Simulation summary

Li4UO5 (space group I4/m), (110) surface, 14.2 Å film by sX-LDA → calculated band gap 3.7 eV
Sr2Cu, (110) film, about 8 Å thick, with Mg for the outermost Cu by HSE06 → calculated band gap 0.0 eV
tetragonal NbV$_{4}$W$_{5}$ (110) surface (space group P4/mmm), 4.4 Å thick film by HSE06 → calculated band gap 0.0 eV
monoclinic HfZrCoSi$_{2}$ (space group C2/m) by PBEsol → calculated band gap 0.0 eV
tetragonal RuNi$_{2}$Cu (space group P4/mmm) by LDA → calculated band gap 0.0 eV
orthorhombic SrGa$_{2}$Al (001) surface (space group Pnma), 11.4 Å thick film by r2SCAN → calculated band gap 0.0 eV
monoclinic GaAl$_{2}$AsSb$_{2}$ (space group Cm) by HSE06 → calculated band gap 1.4 eV
tetragonal TaZn$_{8}$ (100) surface (space group I4/mmm), 8.2 Å thick film by r2SCAN+SOC → calculated band gap 0.0 eV
orthorhombic ordered Hf$_{0.5}$Ti$_{0.5}$Si$_{2}$ (110) surface (space group Pmma), 7.6 Å thick film by HSE06 → calculated band gap 0.0 eV
monoclinic K$_{2}$PuCl$_{6}$ (110) surface (space group C2/m), 5.9 Å thick film by PBEsol → calculated band gap 0.4 eV
rhombohedral KLiTlSb (11$\bar{2}$0) surface (space group R3m), 4.7 Å thick film by LDA → calculated band gap 0.7 eV
monoclinic YSeO$_{3}$F (001) surface (space group P2$_{1}$/c), 7.0 Å thick film by PBEsol → calculated band gap 4.5 eV
Cr8Ru5, (10-11) film, about 8 Å thick, with Mo for the outermost Cr by HISS → calculated band gap 0.0 eV
BaSrPt (space group P3m1), (11-20) surface, 11.0 Å film by HSE06 → calculated band gap 0.0 eV
Ga₅InTeSeS₄ (space group Cm, monoclinic) by PBEsol+D3(BJ) → calculated band gap 1.2 eV
CuNiO2 (space group I4122) by PBEsol → calculated band gap 0.0 eV [experimental value: CuNiO2 (phase not stated): band gap 2.4 eV (sol-gel film, grain size 115 nm)]
Ba$_{2}$OHI, (100)-oriented film, with a thickness of about 12 Å, orientation given in the ordered crystal's own axes by HSE06 → calculated band gap 4.0 eV
rhombohedral YScO$_{3}$ (yttrium scandate) (space group R$\bar{3}$), (10$\bar{1}$1) slab, 9.1 Å thick film by HSE06 → calculated band gap 4.2 eV [experimental value: YScO3 (phase not stated): band gap 5.8 eV (film, co-sputtered on Ge)]
tetragonal BaLa$_{3}$ (110) surface (space group P4/mmm), 13.1 Å thick film by HISS → calculated band gap 0.0 eV
tetragonal Nb$_{8}$Au (101) surface (space group I4/mmm), 12.7 Å thick film by r2SCAN → calculated band gap 0.0 eV
Sr3Cu2O5 (space group Immm), (010) surface, 5.9 Å film by HSE06 → calculated band gap 1.1 eV
orthorhombic Li$_{4}$AgCu (space group Amm2) by HSE06 → calculated band gap 0.0 eV
tetragonal Ni$_{6}$SbTe$_{2}$ (100) surface (space group I4mm), 7.5 Å thick film by BEEF-vdW → calculated band gap 0.0 eV
rhombohedral Au$_{4}$In$_{2}$Sb (11$\bar{2}$0) surface (space group R$\bar{3}$m), 9.0 Å thick film by HSE12 → calculated band gap 0.0 eV